{"compound": "NaAcSbH", "space_group": "P-6m2", "system": "+2% uniaxial strain along [0001], other dimensions held", "method": "PBEsol", "lowest optical phonon at the zone centre (negative if imaginary) [cm⁻¹]": 60.42}
{"compound": "vanadium-gallium", "space_group": "Pm-3n, cubic", "system": "in the unit cell of Nb3Ga", "method": "PBEsol", "lowest optical phonon at the zone centre (negative if imaginary) [cm⁻¹]": -132.8}
{"compound": "ordered CuGaSe1.5S0.5", "space_group": "C2, monoclinic", "system": "at 3 GPa", "method": "HSE06", "lowest optical phonon at the zone centre (negative if imaginary) [cm⁻¹]": 62.76}
{"compound": "In1 Y2 Zn1", "space_group": "Fm-3m, cubic", "system": "(110) biaxial strain, ε = +0.5%", "method": "HSE06", "lowest optical phonon at the zone centre (negative if imaginary) [cm⁻¹]": 111.3}